Q: What does r2SCAN ΔSCF give for Al on Hf's site next to Sr on Hf's site in monoclinic HfO2 (P21/c) (charge -3, atom: Sr with 7 O at 2.29 to 2.56 Å, part of the defect) (remark: such values missed their lab check, which had only other elements)?
A: The Sr 3d XPS chemical shift vs. Sr on the Hf site (q = -2) is 0.15 eV, the Sr 3d BE shift due to initial-state effects, relative to the Sr-on-Hf defect at q = -2 is 0.13 eV and the Sr 3d XPS shift due to final-state effects (referenced to strontium substituting for hafnium in the -2 charge state) is 0.02 eV.